Pb2BiNbO6 (lead bismuth niobium oxide) in Amm2, #38, -2% strain applied along the [001] axis by DFT-PBE => volume 17.9 Å³ per atom
GeSc2S2Te2, sheet, +1% in-plane biaxial strain by DFT-PBEsol => energy relative to the unstrained cell 1.545 meV/atom, mean in-plane stress, positive in tension 1.559 N/m
CdZnSSe in P3m1, +2.4% biaxial strain in the (0001) plane by DFT-PBE => volume 25.6 Å³ per atom
Rb2GeS3 in C2/m, #12, +4.5% biaxial strain in (001), no Poisson relaxation by HSE06@PBE => calculated band gap 3.38 eV
InN (indium nitride) in P63/mmc, #194 by GFN1-xTB (tight binding) => shear modulus (Hill average) 24.92 GPa, Young's modulus (Hill average) 69.40 GPa, energy relative to the wurtzite structure 360.9 meV/atom, Poisson's ratio (Hill average) 0.393
Pb3SnTi2O9 (lead tin titanium oxide) in P4/mmm, #123 by DFT-r2SCAN (remark: doubtful: it includes the strain energy of another functional's geometry) => formation energy -2.19 eV per atom
KAgBr2 (potassium silver bromide) in P-3m1, #164, 3 GPa by PET-OMat-S (machine-learned potential) => volume 27.5 Å³ per atom
WAlN2 (tungsten aluminum nitride) in P3m1, #156, (0001) biaxial strain, ε = +3% by DFT-PBE => density of states within about 0.2 eV of the Fermi level 0.732 states/eV per atom, mean Fermi velocity 2.253 10⁵ m/s, energy relative to the unstrained cell 25.17 meV/atom, mean in-plane stress, positive in tension 11.66 GPa
Cs4CdPb3Br12 (cesium cadmium lead bromide) in Im-3m, #229, (001) biaxial strain, ε = +1.2% by DFT-PBEsol => electron effective mass 0.28 electron masses
HfZr3S8 in I-42m, at 0.5 GPa by DFT-r2SCAN => volume 20.8 Å³ per atom
K2O6BrCl in R3m, #160 by DFT (LDA) => calculated band gap 4.29 eV
NbNiP (niobium nickel phosphide) in Pnma, #62 by DFT-PBE => largest spin moment on one atom 0.000 μB
HfNCl in R-3m, #166, (0001) biaxial strain, ε = +1.6% by PBE+D3(BJ) => strain normal to the (0001) plane -1.185 %
Ge2Si5C in Pm, #6 by SCAN => density of states within about 0.2 eV of the Fermi level 0.088 states/eV per atom
Sb2SeTe2, sheet, uniaxial ε = -0.75% along the shortest lattice translation by PBE0@PBE => calculated smallest direct gap 1.694 eV
TiOF2 in P4/mmm, #123, 6 GPa by DFT (LDA) => hole mass (harmonic mean over directions) 0.545 m_e